Computed values

Q: What does DFT-r2SCAN give for decohesion at a (100) layer of arsenic atoms substituting for molybdenum in Mo (space group Im-3m) (1 As per 4 primitive in-plane unit cells (planar density 2.52 × 10¹⁴ cm⁻²), electrically neutral cell, fracture plane between layers initially 1.58 Å apart) (remark: this method missed its lab check; r2SCAN probably overstates the clean faces' magnetism)?
A: The segregation energy per As atom from the bulk to the relaxed fracture surface (negative for an embrittler) is -2.54 eV and the relative change in relaxed cleavage energy compared with the pristine crystal is -15.1 %.